Calculated properties

SmSF(001)/cubic CdS(100) junction by r2SCAN+rVV10 => work of separation 0.301 J/m², shortest distance across 2.85 Å, interface dipole -0.412 eV
CdTe(110)/Bi2MgO6(100) junction by r2SCAN+rVV10 => work of separation 1.45 J/m², shortest distance across 1.87 Å, interface dipole -1.54 eV
Hf2Te(001)/Cu(100) junction by r2SCAN+rVV10 => work of separation 1.86 J/m², shortest distance across 2.63 Å, contact potential -1.15 eV
CsHgF3(100)/BaSiF6(11-20) junction by r2SCAN+rVV10 => work of separation 0.526 J/m², shortest distance across 2.35 Å, interface dipole -0.566 eV
Cr(110)/B-type pentoxide-type Nb2O5(110) by r2SCAN+rVV10 (remark: this method failed a lab check: a work of adhesion's change between two substrates) => work of separation 2.20 J/m², work of adhesion (at most twice the metal's surface energy) 2.20 J/m², contact angle 107 degrees
Sn(110)/LaMg2(111) junction, lattice match 2 by r2SCAN+rVV10 => work of separation 2.28 J/m², shortest distance across 2.90 Å, contact potential 1.38 eV
I-42d ZnGeP2(100) on Fm-3m BaSe(100) by r2SCAN+rVV10 => work of separation 0.566 J/m², shortest distance across 2.41 Å, interface dipole 1.13 eV
Mg(0001)/W5Si3(101) junction by r2SCAN+rVV10 => work of separation 2.39 J/m², shortest distance across 2.62 Å, contact potential -0.886 eV
zinc-blende BN(110)/LiF(100) junction by r2SCAN+rVV10 => work of separation 0.418 J/m², shortest distance across 1.50 Å, interface dipole 1.38 eV
Cmcm ScGe2(021) on Pnma LaYO3(100) by r2SCAN+rVV10 (remark: this method failed a lab check: work of separation) => work of separation 1.41 J/m²
ZrSi2(021)/Sc2S3(001) junction, lattice match 2 by r2SCAN+rVV10 (remark: this method failed a lab check: work of separation) => work of separation 0.685 J/m²
LaMg3(110)/WC(10-10) junction by r2SCAN+rVV10 => work of separation 3.15 J/m², shortest distance across 2.25 Å, contact potential -1.79 eV
WN(10-12)/Ge(100) junction by r2SCAN+rVV10 (remark: this method failed a lab check: work of separation) => work of separation 2.70 J/m²
Na(110)/CuAl2(101) junction, lattice match 4 by r2SCAN+rVV10 => work of separation 1.19 J/m², shortest distance across 2.80 Å, contact potential -1.75 eV
Sr2NBr(10-14)/Bi2O2Se(103) junction by r2SCAN+rVV10 => work of separation 1.19 J/m², shortest distance across 2.37 Å, interface dipole -2.60 eV
NdS(100)/body-centered cubic W(110) junction by r2SCAN+rVV10 => work of separation 1.85 J/m², shortest distance across 2.93 Å, contact potential -2.45 eV